DFT results

Q: What does PBEsol ΔSCF on r2SCAN+rVV10 geometries give for a Si atom (in Cl3Si; bonded to 3 Cl, and to O of the surface) of reacted SiCl4 (split into Cl3Si (on O) and Cl (on Hf)) on a-HfO2 with F coverage of 6.7 nm⁻² (at a coverage of 0.84/nm²) (remark: not checked against measurements; one small patch, and a learned potential made the glass; the surface is metastable, as it has a lower form; other products may be lower)?
A: The core-level Si 2p3/2 binding-energy shift (relative to Si bonded to 4 Cl in gaseous SiCl4) is -1.21 eV.

Task: estimate the transition-state theory on HSE06-D3(BJ)//r2SCAN+rVV10 result for the etch step (*O)Si(CH3)3 + HF(g) + HF(g) → (*O)SiF(CH3)2 + CH4(g) + HF(g) (HF replacing CH3, with a second HF as the proton's relay) on α-cristobalite SiO2(101) with 2.4 OSiMe3 and 2.4 OH per nm² (1.63 nm² cell) (remark: r2SCAN+rVV10 missed its lab check on barriers; a higher saddle may lie on the way).
Answer: log10 of the rate constant of crossing the barrier in s⁻¹ (from the adsorbed state, 25 °C) -21.5, log10 of the rate constant of crossing the barrier in s⁻¹ (from the adsorbed state, 250 °C) -6.8 and log10 of the rate constant of crossing the barrier in s⁻¹ (from the adsorbed state, 600 °C) 1.0